α-Al2O3 (space group R-3c), Be on Al's site, charge -1, C3 symmetry, atom: the defect's Be, with 3 O as neighbours; r2SCAN; largest eigenvalue of the on-site force-constant matrix (all other atoms held fixed): 16.4 eV/Å²; self-force constant along the middle principal axis with the rest of the lattice frozen: 16.3 eV/Å²; smallest eigenvalue of the on-site force-constant matrix with all other atoms held fixed: 4.71 eV/Å²
monoclinic zirconia (space group P2<sub>1</sub>/c, #14), oxygen-site carbon next to zirconium-site magnesium, charge 0, at a 3-fold site of O, C1 symmetry, atom: the defect's C, with 1 O, 3 Zr and 1 Mg as neighbours; r2SCAN; largest eigenvalue of the on-site force-constant matrix (all other atoms held fixed): 41.9 eV/Å²; self-force constant along the middle principal axis with the rest of the lattice frozen: 7.94 eV/Å²; smallest eigenvalue of the on-site force-constant matrix with all other atoms held fixed: 4.98 eV/Å²
rutile tin dioxide (space group P4<sub>2</sub>/mnm, #136), oxygen-site nitrogen next to tin-site zinc, charge +3, C1 symmetry, atom: the defect's N, with 2 O as neighbours; r2SCAN; largest eigenvalue of the on-site force-constant matrix (all other atoms held fixed): 49.0 eV/Å²; self-force constant along the middle principal axis with the rest of the lattice frozen: 46.2 eV/Å²; smallest eigenvalue of the on-site force-constant matrix with all other atoms held fixed: 5.64 eV/Å²
c-indium oxide, oxygen-site fluorine next to indium-site silicon, charge +2, C1 symmetry, atom: the defect's Si, with 4 O as neighbours; r2SCAN; largest eigenvalue of the on-site force-constant matrix (all other atoms held fixed): 36.4 eV/Å²; self-force constant along the middle principal axis with the rest of the lattice frozen: 34.4 eV/Å²; smallest eigenvalue of the on-site force-constant matrix with all other atoms held fixed: 26.4 eV/Å²
rhombohedral lanthanum aluminate (space group R-3c, #167), oxygen-site nitrogen next to aluminum-site silicon, charge +1, C1 symmetry, atom: the defect's Si, with 5 O and 1 N as neighbours; r2SCAN; largest eigenvalue of the on-site force-constant matrix (all other atoms held fixed): 28.8 eV/Å²; self-force constant along the middle principal axis with the rest of the lattice frozen: 22.7 eV/Å²; smallest eigenvalue of the on-site force-constant matrix with all other atoms held fixed: 20.0 eV/Å²
2H-tungsten diselenide, selenium-site chlorine next to a vacant tungsten site, 2H polytype, at the measured lattice, charge 0, C1 but nearly Cs symmetry, atom: the defect's Cl, with 2 W as neighbours; r2SCAN (remark: the ground state's spin is unsure); largest eigenvalue of the on-site force-constant matrix (all other atoms held fixed): 10.5 eV/Å²; self-force constant along the middle principal axis with the rest of the lattice frozen: 9.67 eV/Å²; smallest eigenvalue of the on-site force-constant matrix with all other atoms held fixed: 4.73 eV/Å²
monoclinic gallium oxide, gallium-site aluminum next to gallium-site beryllium, charge 0, at a 6-fold site of Ga and a 4-fold site of Ga, C1 symmetry, atom: the defect's Be, with 4 O as neighbours; r2SCAN; largest eigenvalue of the on-site force-constant matrix (all other atoms held fixed): 15.9 eV/Å²; self-force constant along the middle principal axis with the rest of the lattice frozen: 13.2 eV/Å²; smallest eigenvalue of the on-site force-constant matrix with all other atoms held fixed: 4.28 eV/Å²
sinoite (disilicon dinitride oxide), silicon-site boron next to silicon-site phosphorus, charge 0, C1 symmetry, atom: the defect's P, with 1 O and 3 N as neighbours; r2SCAN; largest eigenvalue of the on-site force-constant matrix (all other atoms held fixed): 76.3 eV/Å²; self-force constant along the middle principal axis with the rest of the lattice frozen: 42.2 eV/Å²; smallest eigenvalue of the on-site force-constant matrix with all other atoms held fixed: 40.3 eV/Å²
cubic gallium arsenide, gallium-site copper next to a hydrogen interstitial defect, charge -1, C3v symmetry, atom: the defect's H, with 1 As and 1 Cu as neighbours; r2SCAN; largest eigenvalue of the on-site force-constant matrix (all other atoms held fixed): 14.8 eV/Å²; self-force constant along the middle principal axis with the rest of the lattice frozen: 0.55 eV/Å²; smallest eigenvalue of the on-site force-constant matrix with all other atoms held fixed: 0.55 eV/Å²; ΔZPE (H − D, harmonic approximation): 50 meV
zinc-blende ZnS (space group F-43m), S on Zn's site, charge +1, Cs but nearly C2v symmetry, atom: the defect's S, with 2 S as neighbours; r2SCAN; largest eigenvalue of the on-site force-constant matrix (all other atoms held fixed): 10.8 eV/Å²; self-force constant along the middle principal axis with the rest of the lattice frozen: 8.61 eV/Å²; smallest eigenvalue of the on-site force-constant matrix with all other atoms held fixed: 0.55 eV/Å²
wurtzite gallium nitride, gallium-site boron next to a beryllium interstitial defect, charge +2, Cs symmetry, atom: the defect's Be, with 4 N, 1 B and 3 Ga as neighbours; r2SCAN; largest eigenvalue of the on-site force-constant matrix (all other atoms held fixed): 17.9 eV/Å²; self-force constant along the middle principal axis with the rest of the lattice frozen: 14.5 eV/Å²; smallest eigenvalue of the on-site force-constant matrix with all other atoms held fixed: 6.07 eV/Å²
4H-silicon carbide (space group P6<sub>3</sub>mc, #186), silicon-site scandium next to an oxygen interstitial defect, 4H polytype, charge +1, C1 but nearly Cs symmetry, atom: the defect's O, with 1 C, 1 Si and 1 Sc as neighbours; r2SCAN (remark: the ground state's spin is unsure); largest eigenvalue of the on-site force-constant matrix (all other atoms held fixed): 48.9 eV/Å²; self-force constant along the middle principal axis with the rest of the lattice frozen: 21.1 eV/Å²; smallest eigenvalue of the on-site force-constant matrix with all other atoms held fixed: 4.39 eV/Å²
argutite (germanium dioxide), germanium-site silicon next to a vacant oxygen site, charge 0, C2v symmetry, atom: the defect's Si, with 5 O as neighbours; r2SCAN; largest eigenvalue of the on-site force-constant matrix (all other atoms held fixed): 34.8 eV/Å²; self-force constant along the middle principal axis with the rest of the lattice frozen: 30.2 eV/Å²; smallest eigenvalue of the on-site force-constant matrix with all other atoms held fixed: 25.7 eV/Å²
hexagonal lanthanum oxide, native oxygen interstitial next to a native oxygen interstitial, charge -2, at a 6-fold site of O, C1 symmetry, atom: the defect's O nearest to La, with 6 La and 6 O as neighbours; r2SCAN; largest eigenvalue of the on-site force-constant matrix (all other atoms held fixed): 9.09 eV/Å²; self-force constant along the middle principal axis with the rest of the lattice frozen: 8.45 eV/Å²; smallest eigenvalue of the on-site force-constant matrix with all other atoms held fixed: 5.70 eV/Å²
wurtzite BeO (space group P63mc), B on Be's site next to B on Be's site, charge -1, C1 symmetry, atom: the defect's B with the shorter distance to its nearest O, with 3 O and 1 B as neighbours; r2SCAN; largest eigenvalue of the on-site force-constant matrix (all other atoms held fixed): 38.6 eV/Å²; self-force constant along the middle principal axis with the rest of the lattice frozen: 24.8 eV/Å²; smallest eigenvalue of the on-site force-constant matrix with all other atoms held fixed: 18.5 eV/Å²
monoclinic HfO2 (space group P21/c), Lu on Hf's site next to S on O's site, charge +3, at a 3-fold site of O, C1 symmetry, atom: the defect's S, with 2 O, 3 Hf and 1 Lu as neighbours; r2SCAN; largest eigenvalue of the on-site force-constant matrix (all other atoms held fixed): 41.9 eV/Å²; self-force constant along the middle principal axis with the rest of the lattice frozen: 30.8 eV/Å²; smallest eigenvalue of the on-site force-constant matrix with all other atoms held fixed: 21.7 eV/Å²
zinc blende gallium phosphide, phosphorus-site nitrogen next to a vacant phosphorus site, charge +3, Cs symmetry, atom: the defect's N, with 4 Ga as neighbours; r2SCAN; largest eigenvalue of the on-site force-constant matrix (all other atoms held fixed): 15.1 eV/Å²; self-force constant along the middle principal axis with the rest of the lattice frozen: 11.0 eV/Å²; smallest eigenvalue of the on-site force-constant matrix with all other atoms held fixed: 8.87 eV/Å²
wurtzite aluminum nitride, aluminum-site boron next to aluminum-site magnesium, charge +1, Cs symmetry, atom: the defect's B, with 3 N as neighbours; r2SCAN; largest eigenvalue of the on-site force-constant matrix (all other atoms held fixed): 31.9 eV/Å²; self-force constant along the middle principal axis with the rest of the lattice frozen: 25.3 eV/Å²; smallest eigenvalue of the on-site force-constant matrix with all other atoms held fixed: 17.1 eV/Å²